First-principles data

Crystal & Space group & Functional & Remark & Result \\
\hline
Zr$_{2}$TcAg & Fm$\bar{3}$m & GGA-PBE & - & magnetic moment per atom 0.00 μ_B/atom \\
Cd$_{3}$PI$_{3}$ & Pm & r2SCAN with spin-orbit coupling & - & bandgap computed using r2SCAN with SOC 1.81 eV \\
NiTeO$_{4}$ & Cmmm & r2SCAN+rVV10, averaged at 300 K & - & average effective mass of holes 3.43 m₀ \\
lithium borocarbide (LiBC) & P6$_{3}$/mmc & r2SCAN+rVV10 with independent particles and HSE06's gap, where absorption reaches 1 per μm & by direct transitions alone, 0.35 eV above the indirect gap & photon energy at which the absorption coefficient reaches 1 μm⁻¹ 1.95 eV \\
Te3I2 & C2/m & optB86b-vdW & - & calculated VBM–CBM gap 0.00 eV \\
samarium oxybromide (SmOBr) & P4/nmm & HSE & 4f levels left out & calculated min. direct gap 5.59 eV \\
La$_{4}$Th & I4/m & anisotropic Eliashberg theory in PBEsol & - & critical temperature within the anisotropic Migdal–Eliashberg formalism 10.7 K \\
gamma-NH4Br & P4/nmm & HSE & - & calculated min. direct gap 5.59 eV \\
LiLaI2 & P63/mmc & r2SCAN+rVV10 & - & D$_{calc}$ 5.55 g/cm3; crystal binding energy relative to isolated atoms 3.45 eV/atom; density of states at the Fermi level 0.225 per eV per atom \\
tantalum disulfide (TaS$_{2}$) & P6$_{3}$/mmc & r2SCAN, for the best-conducting or the mean polarisation & - & ħω_p of the lowest plasmon (most conductive polarisation or polarisation average) 0.79 eV \\
LiTlO$_{2}$ & I4$_{1}$/amd & vdW-DF-cx & - & heat of formation -1.19 eV/atom \\
KLaSn2O6 & Pmn21 & r²SCAN & - & V/N 13.3 A^3/atom \\
PTeI & R3m & HSE06+D3 & - & heat of formation 0.08 eV/atom \\
CdSnTeO$_{6}$ & P312 & DD-r2SCANH with spin-orbit coupling & - & DD-r²SCANH direct–fundamental gap difference E$_{g}$,dir − E$_{g}$ 0.47 eV \\
Ba2Bi3 & Immm & r2SCAN+rVV10 & - & width of the energy window where the principal components of Re ε differ in sign 0.36 eV; CIELAB chroma C*$_{ab}$ 2; CIE 1976 lightness (L*) 77; a* value 1; b* 2; minimum plasma energy over polarizations 1.04 eV \\
BaPb$_{3}$Se$_{4}$ & I4/mmm & r2SCAN+rVV10, averaged at 300 K & - & average effective mass of holes 0.21 m₀ \\